Relaxed structures from a DFT study of Al on Ga's site next to interstitial Be in GaN (P63mc)

They can include metastable forms, forms that only their symmetry keeps from distorting, and reference structures, such as a clean host or a free molecule. Many lattices were held, and may come from another functional. Learned potentials proposed many of the starting structures, and made any amorphous part.

A supercell with the defect (1 Al, 1 Be, 77 Ga and 78 N atoms, charge +2), relaxed in r2SCAN:
157
Lattice="11.1438 -2.7574 5.1846 -1.592 -8.2721 10.3692 6.3679 -5.5148 -10.3692" pbc="T T T"
N 7.963 -6.432 -8.413
Ga 6.369 -7.346 -7.78
N 9.539 -7.357 -5.823
N 12.692 -7.382 -5.831
N 6.362 -7.346 -5.828
N 4.784 -4.588 -5.814
Ga 6.373 -9.185 -5.203
Ga 4.775 -6.429 -5.181
Ga 7.953 -6.435 -5.18
Ga 11.108 -6.442 -5.174
N 6.377 -9.184 -3.233
N 9.549 -9.193 -3.229
N 12.731 -9.19 -3.228
N 15.92 -9.165 -3.249
N 4.774 -6.429 -3.23
N 7.956 -6.436 -3.228
N 11.14 -6.439 -3.227
N 3.184 -3.675 -3.226
N 6.374 -3.675 -3.226
Ga 4.801 -10.101 -2.689
Ga 7.967 -10.115 -2.596
Ga 11.137 -10.113 -2.589
Ga 14.327 -10.102 -2.597
Ga 9.542 -7.356 -2.588
Ga 15.931 -7.351 -2.565
Ga 6.364 -7.342 -2.597
Ga 4.778 -4.587 -2.593
Ga 7.963 -4.596 -2.594
Ga 12.704 -7.37 -2.548
N 6.366 -12.864 -0.623
N 4.628 -10.238 -0.64
N 7.929 -10.119 -0.64
N 11.132 -10.107 -0.636
N 14.327 -10.099 -0.645
N 6.34 -7.378 -0.64
N 9.542 -7.356 -0.637
N 12.729 -7.355 -0.615
N 3.184 -7.295 -0.646
N 4.78 -4.582 -0.64
N 7.955 -4.607 -0.639
N 11.15 -4.599 -0.641
N 3.188 -1.835 -0.64
Ga 7.98 -11.956 0.007
Ga 11.139 -11.944 -0.019
Ga 14.334 -11.939 -0.031
Ga 6.361 -9.198 0.002
Ga 9.54 -9.19 0.001
Ga 12.729 -9.194 0.006
Ga 4.789 -6.397 0.01
Ga 7.951 -6.444 0
Ga 11.134 -6.435 0.008
Ga 14.328 -6.436 0.012
Ga 3.187 -3.67 0.001
Ga 6.372 -3.671 -0.004
Ga 9.551 -3.691 -0.019
Ga 1.61 -0.93 0.008
Al 4.91 -12.024 0.1
Ga 3.188 -9.005 0.128
N 4.793 -11.956 1.945
N 11.131 -11.94 1.949
N 14.332 -11.94 1.94
N 6.351 -9.202 1.939
N 9.552 -14.707 1.953
N 7.963 -11.951 1.957
N 3.186 -9.173 2.012
N 9.545 -9.191 1.954
N 12.733 -9.19 1.957
N 1.595 -6.427 1.954
N 4.774 -6.432 1.957
N 7.952 -6.439 1.953
N 11.138 -6.431 1.958
N 3.183 -3.676 1.953
N 6.367 -3.677 1.951
N 9.55 -3.689 1.951
Ga 12.711 -12.85 2.487
Ga 6.389 -12.879 2.619
Ga 9.549 -12.875 2.589
Ga 4.785 -10.118 2.62
Ga 7.96 -10.113 2.593
Ga 11.14 -10.098 2.587
Ga 14.327 -10.094 2.58
Ga 6.363 -7.354 2.594
Ga 9.548 -7.351 2.592
Ga 3.184 -7.316 2.637
Ga 12.734 -7.346 2.59
Ga 1.588 -4.585 2.593
Ga 4.772 -4.591 2.593
Ga 7.949 -4.602 2.584
Ga 11.151 -4.598 2.588
Ga 3.184 -1.843 2.594
Ga 6.359 -1.845 2.578
Be 14.314 -13.775 4.285
N 14.367 -15.429 4.544
N 9.585 -12.878 4.544
N 12.883 -12.949 4.522
N 7.967 -10.111 4.542
N 11.167 -10.127 4.543
N 9.558 -7.351 4.545
N 6.375 -7.348 4.545
N 12.729 -7.328 4.543
N 1.59 -4.597 4.546
N 4.767 -4.605 4.545
N 7.969 -4.564 4.541
N 11.136 -4.558 4.543
N 6.383 -12.867 4.558
N 1.594 -10.111 4.563
N 4.784 -10.11 4.556
N 3.183 -7.349 4.569
Ga 11.155 -11.952 5.181
Ga 4.788 -11.947 5.199
Ga 7.975 -11.946 5.188
Ga 3.189 -9.191 5.197
Ga 6.378 -9.187 5.192
Ga 9.557 -9.193 5.184
Ga 12.721 -9.148 5.191
Ga 1.587 -6.433 5.191
Ga 4.779 -6.439 5.195
Ga 7.968 -6.429 5.183
Ga 11.137 -6.415 5.184
Ga 3.178 -3.681 5.187
Ga 6.345 -3.708 5.193
Ga 9.554 -3.665 5.184
Ga 12.58 -14.801 5.31
N 7.97 -11.952 7.138
N 11.165 -11.96 7.119
N 3.187 -9.192 7.143
N 6.374 -9.189 7.141
N 9.559 -9.194 7.135
N 1.588 -6.435 7.145
N 4.778 -6.434 7.144
N 7.964 -6.425 7.135
N 11.142 -6.422 7.134
N 12.721 -14.714 7.196
Ga 9.556 -12.872 7.776
Ga 12.73 -12.863 7.816
Ga 1.597 -10.11 7.777
Ga 4.78 -10.109 7.775
Ga 7.964 -10.112 7.771
Ga 11.151 -10.111 7.769
Ga 0.008 -7.357 7.779
Ga 3.187 -7.355 7.774
Ga 9.555 -7.35 7.766
Ga 6.372 -7.349 7.773
N 4.777 -10.108 9.729
N 7.961 -10.117 9.729
N 11.151 -10.119 9.721
N 3.186 -7.354 9.729
N 9.556 -7.352 9.726
N 6.37 -7.348 9.732
Ga 6.367 -9.193 10.34
Ga 9.561 -9.198 10.335
Ga 11.144 -11.95 10.378
Ga 3.187 -9.193 10.368
N 11.144 -11.945 12.33
N 6.366 -9.194 12.311
N 9.559 -9.195 12.301
Ga 7.964 -10.137 12.866
